Calculated properties

| Formula | Symmetry | Case | Theory | Remark | Quadrupole coupling eQVzz/h of ⁹¹Zr [MHz] |
|---|---|---|---|---|---|
| monoclinic ZrO2 | P21/c | Tc on Zr's site, charge 0, spin 3/2, about C1 symmetry, nucleus: Zr with 7 O at 2.05 to 2.26 Å, 3.19 Å from the atom with the most spin | DD-PBE0 on HSE06 geometries | not checked against measurements | -20.0 |